Task: estimate the r2SCAN+rVV10 result for the band of the bend of SiH bonded to two Cl and Ge (the higher in wavenumber of 2 such; one mode per cell) at the reacting site after the step SiH2Cl2(g) → SiHCl2* + H* (at two bonded surface atoms (bare Ge and bare Ge)) on otherwise H-terminated Si(110) (1.3 nm² cell) (remark: the product may have lower forms).
Answer: ω_harm 795 cm-1 and ν̃_harm with H replaced by ²H 586 cm-1

Q: What does DD-r2SCAN give for a substitutional Nb impurity at the Si site in alpha-quartz SiO2 (net spin 2 μB at charge -1 and 1 μB at charge -2)?
A: The (-/2-) CTL above the VBM is 9.51 eV and the (-/2-) CTL below the CBM is 1.07 eV.

Q: What does RPBE give for Si_2O≡Si dangling bond near the interface in Si(001)/SiO2/HfO2 (0.6 Å into the Si from interface 1, the upper (001) face of Si against SiO2, total charge 0, reaction: Si• + H2 → Si-H + H) (remark: one path at one site in one model; the released atom ends up bonded, not free; the same calculation in HSE06 missed its lab check)?
A: The ΔE‡ (forward) is 1.18 eV, the barrier height for the reverse reaction is 0.58 eV and the energy of the final state relative to the initial state is 0.60 eV.

Q: What does PBEsol on r2SCAN+rVV10 geometries give for rutile-type TiO2 with 4 Al and 4 Ta substituted on the Ti sublattice per 8-formula-unit cell (lowest arrangement found, stress-free, space group P-421m, the ideal rutile cell's axes a ≤ b) (remark: not checked against measurements)?
A: The ⟨Z*_aa⟩ of Al is 3.11 e, the average Born dynamical charge of Al along b is 3.11 e, the avg. Al Born effective charge (BEC, cc component) is 3.96 e, the ⟨Z*_aa⟩ of Ta is 6.79 e, the average Born dynamical charge of Ta along b is 6.79 e and the avg. Ta Born effective charge (BEC, cc component) is 6.48 e.